We ran ωB97M-V//ωB97X-D3(BJ) on the gas-phase dissociative electron attachment e⁻ + MoCpMe(CO)3 → MoMe(CO)3 + Cp⁻ (remark: not checked against measurements) and found that its thermochemical threshold energy at 0 K is 2.44 eV.
When a substitutional nickel impurity at the zinc site (Ni$_{\mathrm{Zn}}$) in wurtzite zinc oxide (space group P6$_3$mc) (charge +1, spin 3/2, about C3v symmetry, nucleus: Zn with 4 O at 1.95 to 2.04 Å, 3.22 Å from the atom with the most spin, mean of 3 alike) is calculated with r²SCAN on HSE06 geometries, the quadrupole coupling eQVzz/h of ⁶⁷Zn is 13.5 MHz and the net spin on the atom (in its Voronoi cell) is 0.005 electrons.